Sr2PtO3 (strontium platinum oxide) (space group No. 71) by r²SCAN → stiffness matrix element C11 145 GPa, stiffness matrix element C12 43.2 GPa, stiffness matrix element C13 59.1 GPa, stiffness matrix element C22 356 GPa, stiffness matrix element C23 53.1 GPa, stiffness matrix element C33 279 GPa
Ta4V2C3As3 (space group C2/c) by r²SCAN → stiffness matrix element C11 353 GPa, stiffness matrix element C12 111 GPa, stiffness matrix element C13 164 GPa, stiffness matrix element C22 350 GPa, stiffness matrix element C23 159 GPa, stiffness matrix element C33 340 GPa
Ca3Mn2W2O12 (calcium manganese tungsten oxide) (space group No. 1) by r²SCAN+U → stiffness matrix element C45 -10.3 GPa, stiffness matrix element C46 0.5 GPa, stiffness matrix element C56 3.5 GPa
La2Cr2C3 (lanthanum chromium carbide) (space group No. 12) by r²SCAN → stiffness matrix element C44 34.0 GPa, stiffness matrix element C55 55.0 GPa, stiffness matrix element C66 73.1 GPa, stiffness matrix element C15 -12.1 GPa, stiffness matrix element C25 11.5 GPa, stiffness matrix element C35 17.5 GPa
Na2B2O4(OH)4·6H2O (space group P-1) by r²SCAN+rVV10 → stiffness matrix element C44 16.3 GPa, stiffness matrix element C55 11.0 GPa, stiffness matrix element C66 9.1 GPa, stiffness matrix element C14 -0.8 GPa, stiffness matrix element C15 -4.9 GPa, stiffness matrix element C16 -0.4 GPa
Y-V-Al compound YV2Al4 (space group No. 139) by r²SCAN → stiffness matrix element C11 194 GPa, stiffness matrix element C12 82.1 GPa, stiffness matrix element C13 39.3 GPa, stiffness matrix element C33 214 GPa, stiffness matrix element C44 86.2 GPa, stiffness matrix element C66 102 GPa
IrPt3B2 (iridium platinum boride) (space group No. 12) by r²SCAN → stiffness matrix element C46 -64.7 GPa
Y-Hf-Zn compound Y3HfZn4 (space group No. 123) by r²SCAN → stiffness matrix element C11 107 GPa, stiffness matrix element C12 59.6 GPa, stiffness matrix element C13 60.0 GPa, stiffness matrix element C33 114 GPa, stiffness matrix element C44 58.2 GPa, stiffness matrix element C66 57.4 GPa